Simulation summary

GLLB-SC run on monoclinic Zn2Cd3Mg3S8 [C2/m] finished: orientationally averaged effective hole mass (harmonic average) = 0.606 m₀
PBE run on tetragonal Fe3Mn [P4/mmm], biaxial ε∥ = -1%, (110) plane finished: strain component in the direction normal to (110) = 1.307 %
SevenNet-0 (machine-learned potential) run on orthorhombic GeBi2STe3 [Imm2] finished: average volume per atom = 33 Å³/atom
MACE-MPA-0 (machine-learned potential) run on trigonal Al3NPAs [P3m1], -1.5% strain applied along the [0001] axis finished: strain energy per atom = 2.164 meV/atom, uniaxial tensile stress (negative in compression) = -2.590 GPa
PBEsol run on monoclinic AgAu2Co [C2/m] finished: average volume per atom = 15 Å³/atom
PBEsol run on zinc-blende SnGe finished: G_VRH = 31.15 GPa, polycrystalline Young's modulus (Hill) = 78.20 GPa, C11 = 83.06 GPa, C12 = 38.32 GPa, C44 = 38.89 GPa
WC run on γ-CuBr [F-43m] (remark: doubtful: it includes the strain energy of another functional's geometry) finished: relative energy E_rel (reference: Pa-3 structure) = -30.44 meV/atom
r²SCAN run on rutile (TiO2) (remark: doubtful: it includes the strain energy of another functional's geometry) finished: formation energy from the elements = -3.4 eV per atom [measured: formation enthalpy -945 kJ/mol (rutile, 298.15 K)]
LDA run on Sc2In2AlN5 [Imm2], +6.75% shear strain between [100] and [010] finished: orientationally averaged effective hole mass (harmonic average) = 0.442 m₀
GFN1-xTB (tight binding) run on hexagonal CSi5 [P-6m2], biaxial ε∥ = -0.5%, (0001) plane finished: density of states within about 0.4 eV of the Fermi energy = 0.149 states/eV per atom, strain energy per atom = 0.603 meV/atom, direction-averaged in-plane stress σip (positive for tension) = -1.001 GPa
GW (G₀W₀@PBE) run on α-PbCsBr3 finished: calculated minimum direct band gap = 2.728 eV
PBE+D3(BJ) run on rhombohedral Zn5CaO6 [R3] (remark: doubtful: it includes the strain energy of another functional's geometry) finished: formation energy from the elements = -1.7 eV per atom
PBE+U run on TmFe2In [Fm-3m] finished: density of states within about 0.2 eV of the Fermi energy = 2.311 states/eV per atom, average Fermi velocity = 1.459 10⁵ m/s, spin polarisation near the Fermi level = -76.48 %, maximum local spin moment = 2.271 μ_B
PET-OMat-S+D3(BJ) (machine-learned potential) run on monoclinic Zn2HgBeTe4 [C2] finished: G_VRH = 21.87 GPa, polycrystalline Young's modulus (Hill) = 57.12 GPa, highest Γ-point phonon frequency of the simulation cell = 451.0 cm^-1, relative energy vs. the Pmm2 ordering with 29% heteroatomic pairs = 1.234 meV/atom
r2SCAN+SOC run on rhombohedral Sb [R-3m] (remark: doubtful) finished: density of states within about 0.4 eV of the Fermi energy = 0.147 states/eV per atom
PBE run on monoclinic AlGa5PAs5 [Pm] finished: orientationally averaged effective hole mass (harmonic average) = 0.092 m₀